PBEsol run on monoclinic Br9 Nb2 S4 Tl5 (C2/m, No. 12) finished: calculated largest Eg near the Fermi energy = 1.579 eV, calculated occupied-unoccupied gap = 1.579 eV
PBEsol run on D019 MoCo3 (P63/mmc), W substituting for Mo, 1 in 6 finished: unit-cell edge length a = 5.037 Å, length of lattice vector c = 4.031 Å, average bond length at the dopant site (12 nearest neighbors) = 2.518 Å, relative change in volume per atom = 0.124 %
LDA run on In3Ga3S8 (Imm2), neutral In vacancy (4-fold site), 28-atom cell, from the pure elements (remark: doubtful: it includes the strain energy of another functional's geometry) finished: energy of formation = 0.15 eV
rev-vdW-DF2+U run on rhombohedral Hf1 Mn2 O6 Sn1 (R3, No. 146), point defect In_Mn (6-fold site), 1 out of 8 (remark: doubtful: the moment doesn't fit the electron count, so bands are partly filled on this k-mesh) finished: total magnetization of the cell = 4.589 Bohr magnetons, largest local magnetic moment (spin contribution) = 4.628 Bohr magnetons
PBEsol+D3(BJ) run on tetragonal Al2 As2 Ga3 Sb3 (I-4m2, No. 119) (remark: doubtful: the gap is so narrow that the bands may be inverted) finished: electron effective mass = 0.03 m₀
r²SCAN+SOC run on tetragonal Al4 Ca2 Cu1 Pt3 (P-4m2, No. 115) finished: electronic density of states near the Fermi level (within about 0.4 eV) = 0.462 states/eV per atom
PBEsol run on monoclinic Ca4 F2 O3(0 0 1) surface (C2/m, No. 12), 14.3 Å slab finished: ionization energy = 5.20 eV
r²SCAN run on rhombohedral Ag2 Ga1 Sc4 Zn1 (R-3m, No. 166) finished: volume per atom = 19.4 Å3/atom